Simulation summary

r2SCAN run on monoclinic MgTi4S8 (C2/m) finished: ΔEf = -1.6 eV atom⁻¹
r2SCAN run on tetragonal BaLaZnRuO6 (I-4), Ru-99 Mossbauer data finished: δIS (Ru, rel. to Ru metal) = 0.02 mm/s, Ru Mössbauer quadrupole coupling constant e²qQ = -0.04 mm/s, Ru-site Vzz = -0.55 ×10²¹ V/m², ηQ(Ru) = 0.13
r2SCAN+rVV10 run on triclinic C26H30N8O6S2 (P-1) finished: mean net atomic charge of C from Bader analysis = 0.13 e, mean net atomic charge of H from Bader analysis = 0.24 e, mean net atomic charge of O from Bader analysis = -1.41 e, mean net atomic charge of N from Bader analysis = -1.12 e, mean net atomic charge of S from Bader analysis = 3.38 e
r2SCAN run on monoclinic Na2SrMg(PO4)2 (C2/c) finished: average QTAIM atomic volume of Na = 8.0 Å³, average QTAIM atomic volume of Sr = 16.4 Å³, average QTAIM atomic volume of Mg = 4.5 Å³, average QTAIM atomic volume of P = 2.7 Å³, average QTAIM atomic volume of O = 14.9 Å³
r2SCAN run on La9B3C6Br5 (Pmmn) finished: electron occupation of the 5d subshell per lanthanum atom = 1.9, occupied La 5d band centre relative to EF = -3.20 eV, electron occupation of the 4f subshell per lanthanum atom = 0.2, occupied La 4f band centre relative to EF = -2.88 eV, electron occupation of the 2p subshell per boron atom = 2.2, electron occupation of the 2p subshell per carbon atom = 3.1
r2SCAN+rVV10 run on orthorhombic K2Ag2TiTe4 (C222) finished: hole mass along the b-axis = 0.41 m_e, effective mass of holes in the c direction = 0.90 m_e, hole effective mass along [100] = 0.97 m_e
r2SCAN run on monoclinic BaHfGeO5 (C2/c) finished: electron DOS effective mass = 0.48 m_e, conduction band effective density of states Nc at 300 K = 8.2e+18 per cm³, E_CB2 − E_CB1 = 1.25 eV, mh = 1.5 m_e, valence-band density-of-states effective mass = 7.6 m_e, hole effective density of states (Nv) at 300 K = 5.2e+20 per cm³
r2SCAN run on SrCa2Ag2Al7 (R-3m) finished: width of the hyperbolic frequency range = 0.00 eV, average interband ε₂ between 800 and 2500 nm = 39
HSE06 run on MgZrIrAl (F-43m) finished: calculated Eg (direct) = 1.98 eV, calculated band gap with SOC = 1.44 eV, calculated smallest same-k valence-to-conduction gap with SOC = 1.93 eV
r2SCAN run on HfMnIn5 (P4/mmm) finished: average QTAIM atomic volume of Hf = 18.3 Å³, average QTAIM atomic volume of Mn = 14.5 Å³, average QTAIM atomic volume of In = 24.5 Å³
r2SCAN run on orthorhombic Sr2Au3In (Fmmm) finished: calculated E_gap = 0.0 eV
r2SCAN run on hexagonal Sr3Te2O9 (P63/mmc) finished: B0 = 81 GPa
HSE06 run on tetragonal gallium(III) antimonide (P42/mnm) finished: calculated E_gap = 0.7 eV; vs experimental value: GaSb (ZnS type, F-43m): band gap 0.7 eV (298 K)
r2SCAN+U run on spinel magnesium chromite finished: electron occupation of the 3d subshell per chromium atom = 4.1, centroid of the occupied Cr 3d PDOS (E_VBM = 0) = -2.19 eV, electron occupation of the 2p subshell per oxygen atom = 5.1, centroid of the occupied O 2p PDOS (E_VBM = 0) = -3.62 eV
r2SCAN run on orthorhombic Hf3Ru4Sn (Pmmm) finished: minimum hafnium–ruthenium bond distance d_min = 2.77 Å, minimum ruthenium–tin bond distance d_min = 2.78 Å
r2SCAN run on orthorhombic Zr5FeBi2 (Pbam) finished: DOS at the Fermi level = 0.59 per eV per atom
r2SCAN run on tetragonal Zr2Rh2In (P4/mbm) finished: average QTAIM atomic volume of Zr = 13.8 Å³, average QTAIM atomic volume of Rh = 21.7 Å³, average QTAIM atomic volume of In = 22.3 Å³
r2SCAN run on rhombohedral Mg4PdAg2In (R-3m) finished: unscreened Drude plasma frequency ħω_p = 7.28 eV, unscreened plasma energy (minimum over polarisation directions) = 7.06 eV, lowest bulk plasmon energy = 10.40 eV, plasmonic quality factor −ε1/ε2 at 633 nm = 1.1, solar absorptance αs (opaque) = 22 %, daylight transmittance of a 10 nm film = 20 %
r2SCAN run on tetragonal Ba4Ag (P4/nbm) finished: total magnetic moment per atom = 0.0 Bohr magnetons per atom
r2SCAN run on cubic YMgAgZn (F-43m) finished: abs. cross section per particle volume (small sphere in water, 400–700 nm) = 20 μm²/μm³, abs. cross section per particle volume (small sphere in water, 700–1350 nm) = 5.9 μm²/μm³
r2SCAN run on monoclinic RbAg(SeO4)2 (C2/m) finished: ΔEf = -0.8 eV atom⁻¹
r2SCAN run on orthorhombic Y2Rh2Ga (Immm) finished: interband part of Im ε(ω) at a photon energy of 3 eV = 17, interband part of Im ε(ω) at a photon energy of 5 eV = 7.6
r2SCAN+rVV10 run on monoclinic K3Pr2HoSe6 (C2/m) finished: hole effective mass along [100] = 0.54 m_e, hole mass along the b-axis = 0.54 m_e, mh* (⊥ ab plane) = 2.8 m_e
r2SCAN+rVV10 run on C12H32N2O9 (C2) finished: calculated E_gap = 5.3 eV